Computed values

the TS for Cd-Te bond rupture in Cd(OH)(H₂O)₂-TeH (cluster model of CdTe) by aqueous OH⁻ (3 further explicit waters, etchant at 1 mol/L, hydrolysis; at this point: Cd-Te breaks) was studied in ωB97M-V/SMD//B3LYP-D4, where its Cd-Te Wiberg bond order (bond to the leaving group) equals 0.04, its intrinsic atomic orbital charge on the central Cd equals 1.53 e and its intrinsic atomic orbital charge on the leaving Te equals -0.77 e.